| Compound | Space group | Theory | Result |
|---|---|---|---|
| TmAlSi | Cmcm, No. 63 | r2SCAN meta-GGA | real part of the dielectric constant at a wavelength of 633 nm 5.0; imaginary part of the relative permittivity at 633 nm 24 |
| TaNb12Sn3 | Pmmm, No. 47 | r2SCAN meta-GGA | interband part of Im ε(ω) at a photon energy of 3 eV 19; interband part of Im ε(ω) at a photon energy of 5 eV 11 |